Simulation summary

harmonic transition-state theory on RPBE//rev-vdW-DF2 predicts that Si2Cl6* dissociation to 2 SiCl3* on the Si termination of TaSi2(10-12), precovered with 7.9 Cl per nm² (A = 1.53 nm²) (remark: the surface itself rearranges; the layer rearranges into a lower form than its reference; an adsorbed state may be short-lived; the barrier may be too high, as the path starts above the reactants' lowest state; counts from the reactant's rearranged layer; the top may be too high, as its layer is in a higher form than the reactant's; may include a further rebuilding of the surface; DFT didn't follow the whole path; may be too fast, as any rise to the separated fragments isn't counted; the reactant is unbound in this method, so this means little) has a log10 k_fwd (s⁻¹) at 200 °C of -37.1, a log10 k_fwd (s⁻¹) at 300 °C of -28.6 and a log10 k_fwd (s⁻¹) at 400 °C of -22.7.